Q: What does r2SCAN+rVV10 give for the etch step (*O)3SiF + CHF3(g) → (*O)2SiF2 + *OCHF2 (CHF3 breaking the Si-O back bond) on amorphous SiO2 with 4.1 F per nm² (at the Si that starts bonded to F at 1.56, O at 1.61, O at 1.62 and O at 1.64 Å, whose 1.64 Å bond breaks, 1.45 nm² cell) (remark: one patch of a glass that a learned potential made; one site of one small amorphous model; the surface is metastable, as it has a lower form)?
A: The change in the cell's outward dipole (at the transition state, from the surface before the step) is -0.35 e Å and the change in the cell's outward dipole (with the products adsorbed, from the surface before the step) is -0.11 e Å.